Computed values

According to r²SCAN+rVV10, the (103) surface of Ag3SbSe4 (I-42m) (remark: perhaps lowered by a distortion) has a surface energy σ of 0.39 J m⁻².

At the r2SCAN meta-GGA level, rhombohedral hafnium molybdenum carbide HfMoC$_2$ (01$\bar{1}$5) (R3m, #160) shows a surface energy σ of 2.73 J m⁻².

According to r²SCAN+rVV10, orthorhombic BiIn$_2$Se$_4$I (102) (Pnma, #62) (remark: perhaps lowered by a distortion) has a surface energy σ of 0.29 J m⁻².

According to r2SCAN meta-GGA, hexagonal ordered Hf$_{0.25}$Zr$_{0.75}$ (11$\bar{2}$2) (P6$_3$/mmc, #194) has a surface energy σ of 2.03 J m⁻².

According to r2SCAN meta-GGA, monoclinic strontium scandium iridium oxide Sr$_2$ScIrO$_6$ (11$\bar{1}$) (C2/m, #12) has a surface energy σ of 1.34 J m⁻².

According to r2SCAN meta-GGA, tetragonal intermetallic VNi$_{15}$Sn$_4$ (115) (P4/mmm, #123) (non-spin-polarized) has a surface energy σ of 1.69 J m⁻².

At the r²SCAN+rVV10 level, rhombohedral bismuth sulfide Bi$_3$S$_4$ (0001) (R$\bar{3}$m, #166) shows a surface energy σ of 0.15 J m⁻².

At the r2SCAN meta-GGA level, cubic cesium rubidium yttrium bromide Cs$_2$RbYBr$_6$ (100) (Fm$\bar{3}$m, #225) (remark: perhaps lowered by a distortion) shows a surface energy σ of 0.14 J m⁻².

At the r2SCAN meta-GGA level, tetragonal magnesium aluminum telluride MgAl$_2$Te$_4$ (211) (I$\bar{4}$, #82) shows a surface energy σ of 0.45 J m⁻².

At the r2SCAN meta-GGA level, tetragonal ordered Cs$_{0.125}$Rb$_{0.875}$Na$_2$SbSe$_4$ (001) (I$\bar{4}$2m, #121) shows a surface energy σ of 0.46 J m⁻².

At the r2SCAN meta-GGA level, the (021) surface of Pd4Si (Cmmm) shows a surface energy σ of 1.54 J m⁻².

At the r2SCAN meta-GGA level, the (121) surface of SrPt5Si2 (Immm) shows a surface energy σ of 1.23 J m⁻².

According to r2SCAN meta-GGA, the (321) surface of Ge3Sb4O12 (I-43d) (remark: may be polar) has a surface energy σ of 0.88 J m⁻².

At the r2SCAN meta-GGA level, the (111) surface of Sr16SnSi7O32 (P1) shows a surface energy σ of 0.90 J m⁻².

At the r²SCAN+rVV10 level, tetragonal ordered Mg$_{0.5}$Zn$_{0.5}$Te (112) (P$\bar{4}$m2, #115) shows a surface energy σ of 0.44 J m⁻².

According to r2SCAN meta-GGA, tetragonal platinum antimonide Pt$_3$Sb (001) (I4/mmm, #139) has a surface energy σ of 1.08 J m⁻².

At the GGA-PBEsol level, orthorhombic intermetallic Ta$_4$Ni$_9$Cu$_3$ (011) (Pmm2, #25) (non-spin-polarized) shows a surface energy σ of 2.75 J m⁻².

According to r²SCAN+rVV10, the (211) surface of Tl2SnSe5 (I4/mcm) has a surface energy σ of 0.40 J m⁻².

According to r2SCAN meta-GGA, tetragonal Al$_2$TeS$_2$ (100) (I4$_1$md, #109) has a surface energy σ of 0.59 J m⁻².

According to r2SCAN meta-GGA, triclinic calcium lutetium bismuth oxide CaLu$_7$Bi$_8$O$_{32}$ ($\bar{3}$11) (P1, #1) (remark: may be polar) has a surface energy σ of 0.93 J m⁻².

At the r2SCAN meta-GGA level, trigonal titanium oxide Ti$_3$O (11$\bar{2}$2) (P312, #149) shows a surface energy σ of 2.14 J m⁻².

At the r2SCAN meta-GGA level, monoclinic neodymium manganese gallium oxide Nd$_2$MnGaO$_6$ (111) (P2$_1$/c, #14) shows a surface energy σ of 1.16 J m⁻².

At the r2SCAN meta-GGA level, hexagonal intermetallic NdNiAl (11$\bar{2}$1) (P$\bar{6}$2m, #189) (non-spin-polarized) shows a surface energy σ of 1.26 J m⁻².

According to r2SCAN meta-GGA, rhombohedral titanium mercury carbide Ti$_5$Hg$_2$C$_3$ (01$\bar{1}$8) (R$\bar{3}$m, #166) has a surface energy σ of 1.94 J m⁻².